With HSE, we obtain for AlGa2NAs2 (P3m1) a density of states within about 0.4 eV of the Fermi energy of 0.053 states/eV per atom.